Computed values

normal Si-Si bond with an extra F atom near the interface of SiO2 on the (001) face of relaxed Si0.5Ge0.5, located in Si0.5Ge0.5, interface 2 at a distance of 0.7 Å | r2SCAN meta-GGA (remark: one site in one model; not checked against measurements) | F binding energy (positive if bound) relative to interstitial F 8.8 Å into Si0.5Ge0.5, Fermi level at the Si0.5Ge0.5 VBM 0.87 eV